When vacancy-ordered double perovskite cesium hexabromostannate is calculated with PET-MAD-S 1.6 (machine-learned potential), the formation energy is -1.58 eV per atom.
We ran rSCAN on a sheet of TiTe2 (remark: doubtful: it includes the strain energy of another functional's geometry) and found that its formation energy is -0.79 eV per atom.
We ran r²SCAN on GaIn3Te2S2 (space group P3m1, no. 156) (remark: doubtful: it includes the strain energy of another functional's geometry) and found that its formation energy is -0.51 eV per atom.
We ran PBE+D3(BJ) on TlKOSe (space group Pmm2, no. 25) and found that its formation energy is -0.73 eV per atom.
When In3Mg3Ge2 (space group Pm, no. 6) is calculated with RPBE, the formation energy is -0.04 eV per atom.
We ran SevenNet-l3i5 (machine-learned potential) on Zn2SSe (space group P-4m2, no. 115) and found that its formation energy is -0.76 eV per atom.
We ran PET-OMAD-S (machine-learned potential) on MnP-type palladium monosilicide and found that its formation energy is -0.63 eV per atom. Experimentally, it has a formation enthalpy of -57.8 kJ/mol.
When AlCuAg2 (space group P4/mmm, no. 123) is calculated with PBEsol (remark: doubtful: it includes the strain energy of another functional's geometry), the formation energy is -0.06 eV per atom.
When a nanosheet of gallium(II) sulfide (GaS) is calculated with PET-MAD-S 1.6+D3(BJ) (machine-learned potential), the formation energy is -0.80 eV per atom.
We ran PBEsol on Ni2Ti2SiGe (space group R3m, no. 160) (superlattice with a 2 + 2 repeat) and found that its formation energy is -0.78 eV per atom.
When TaHfZr2Ge4 (space group Pmmm, no. 47) (superlattice with a 1 + 1 repeat) is calculated with MS2 (remark: doubtful: it includes the strain energy of another functional's geometry), the formation energy is -0.50 eV per atom.
We ran PBE+D3(BJ) on MoReW2Se8 (space group P-6m2, no. 187) (superlattice with a 2 + 2 repeat) and found that its formation energy is -0.47 eV per atom.